According to rev-vdW-DF2, MoAuLiCl6 [R3, rhombohedral] has a total magnetic moment per atom of 0.22 μB per atom.
At the PBEsol+U level, Li2FeP2S6 [P312] (+1.5% biaxial strain in the (0001) plane) shows a total magnetic moment per atom of 0.36 μB per atom.
According to DFT-PBE, a two-dimensional crystal of CoC2N2S2 (strained +3% along both in-plane axes) has a total magnetic moment per atom of 0.14 μB per atom.
According to DFT-r2SCAN, Ni4PtFe5 [P4/mmm, tetragonal] has a total magnetic moment per atom of 1.77 μB per atom.
At the DFT-r2SCAN level, MnNa5O4 [Pmn2_1, orthorhombic] shows a total magnetic moment per atom of 0.40 μB per atom.
At the DFT (LDA) level, NiFe2 [P-3m1, trigonal] (-3.6% (0001) biaxial strain) shows a total magnetic moment per atom of 1.76 μB per atom.
According to WC, RuCo [Pm-3m] has a total magnetic moment per atom of 0.81 μB per atom.
At the DFT-PBE level, a two-dimensional crystal of VTiS4 shows a total magnetic moment per atom of 0.03 μB per atom.
According to PBE+U, VMn3GeO7 [P6_3, hexagonal] has a total magnetic moment per atom of 0.00 μB per atom.
At the DFT (LDA) level, MnCaO2 [C2/m, monoclinic] (-2.4% (001) biaxial strain) shows a total magnetic moment per atom of 0.00 μB per atom.
According to DFT-r2SCAN, Fe2BaP2O8 [P-1, triclinic] (+1.6% uniaxial strain parallel to [010]) has a total magnetic moment per atom of 0.62 μB per atom.
At the DFT-PBEsol level, AuNi [C2/m, monoclinic] (-2% (100) biaxial strain) shows a total magnetic moment per atom of 0.16 μB per atom.